Calculated properties

| Formula | Space group | System | Theory | Result |
|---|---|---|---|---|
| InGa3AlBP6 | P1 | - | HSE06@PBE | calculated largest spacing between adjacent energy levels near the Fermi level 1.913 eV; calculated energy of the lowest unoccupied state relative to the highest occupied state 1.913 eV |
| KFe2As2 | I4/mmm | (101) slab, film 7.2 angstroms in thickness | PBE | E_surf 0.81 J/m² |
| 2H-WSe2 | P63/mmc | Bi substituting for W, 1 in 8 | PBE0 | calculated energy of the lowest unoccupied state relative to the highest occupied state 0.000 eV |
| gold(I) iodide | P4_2/ncm | free-standing 2D crystal, 2L | r2SCAN+rVV10 | hole effective mass (harmonic mean over directions) 0.393 m_e |
| SrPd2Ge2 | I4/mmm | - | MACE-MPA-0 (machine-learned potential) | volume 20.4 Å3/atom |
| ordered Hf0.5Ti0.5Si | - | (010) slab, about 10 Å thick, orientation given in the ordered crystal's axes, with tantalum in place of the outermost hafnium | RPBE | workfunction 3.94 eV |
| magnesium metavanadate | C2/m | (110) slab, film 9.8 angstroms in thickness | PBE | ionization potential (IP) 7.41 eV |
| ordered Ge0.25Si0.75O2 | Cmmm | neutral O vacancy defect (site 3 of 3), 24-atom supercell | PBEsol | calculated largest spacing between adjacent energy levels near the Fermi level 2.442 eV; calculated energy of the lowest unoccupied state relative to the highest occupied state 2.442 eV |